Simulation summary

Crystal & System & Functional & Remark & Result \\
\hline
SiBr3N(CH3)2 adsorbed on Si-terminated ZrSi2(021) (axes c < a < b) & - & RPBE//rev-vdW-DF2 & the same calculation in rev-vdW-DF2 missed its lab check & adsorption energy E_ads (negative = bound) 0.38 eV; formation energy, gas references CH4, NH3, SiH4, HBr and H2 0.31 eV \\
beryllium interstitial in amorphous Ta39Al14N47 & relaxed from the largest voids, mean over sites & RPBE on r2SCAN geometries & not checked against measurements; a learned potential made the glass & solution energy with respect to elemental bulk Be 0.45 eV \\
non-crystalline SiO2 with 4.1 surface OH per nm² & reaction O-H* + O-GeH3* → (O)2GeH2* + H2 (later ligand exchange; following O-H* + Ge2H6 → O-GeH3* + GeH4; the grafted Ge is bonded to one O of the surface; GeH3 = germyl), 1.45 nm² cell & ωB97M-V//r2SCAN+rVV10 with a CCSD(T) cluster correction & r2SCAN+rVV10 missed its lab check on barriers; may be largely strain; one patch of a glass that a learned potential made & activation energy 2.28 eV; barrier for the back reaction of the adsorbed products 1.85 eV \\
the aqueous conversion of [Y(H2PO4)2(H2O)6]⁺ (square antiprismatic, singlet, ligand bound by 2 phosphoryl O, protonated at phosphoryl O ×4) to [Y(H2PO4)2(H2O)5]⁺ (dodecahedral, singlet, ligand bound by 2 phosphoryl O and 1 phosphoryl OH, protonated at coordinated phosphoryl O and phosphoryl O ×3) & balanced by liquid water; ligand, in any protonation state: phosphate & LC-ωPBE-D3(BJ)/SMD//B3LYP-D4 with no outer waters & not checked against measurements & standard Gibbs energy change (ΔG°, 25 °C) 10.2 kJ/mol \\
Ni_W at the (112)[1-10] symmetric tilt grain boundary in C11b WSi2 & one solute atom per 0.82 nm² & DFT-PBEsol & not checked against measurements & Rice-Wang change in work of separation per solute atom, solute at its most stable site on either fracture surface (negative if embrittling) -1.68 eV \\
4H-SiC & Ag substituting for Si, 4H polytype, charge +1, spin 1, on the hexagonal site of Si, about C1 symmetry & DD-PBE0 on HSE06 geometries & - & total spin-up minus spin-down population of the Ag atoms 0.29 electrons; total spin-up minus spin-down population of the C atoms 1.56 electrons; total spin-up minus spin-down population of the Si atoms 0.15 electrons \\
W(110) (clean surface) & C atom (bonded to 2 H, C and Zn) of intact adsorbed ZnEt2, coverage 0.88 per nm² & PBEsol ΔSCF on r2SCAN+rVV10 geometries & its lab check passed, but had no case like this; at best metastable, as a reacted form is lower & C 1s core-level binding energy relative to E_F (calibrated against one experimental peak) 283.17 eV \\
low-density a-InGaZnO4 model with ρ = 4.75 g·cm⁻³ & Zn atom (neighbours O at 1.88, 1.89 and 1.92 Å; nearest metal Ga at 3.04 Å; 2.85 Å from the defect) at an O vacancy (charge +2; the missing O was bonded to 1 In and 3 Zn; nearest metals Zn at 2.0 Å, Zn at 2.5 Å, In at 2.5 Å, Zn at 2.9 Å and Zn at 3.2 Å) & r2SCAN ΔSCF & not checked against measurements; a learned potential made the glass; without the cell's charged background, about 0.2 eV higher per unit of positive charge & Zn 2p chemical shift in binding energy, referenced to the average of all Zn sites in the defect-free film 0.75 eV \\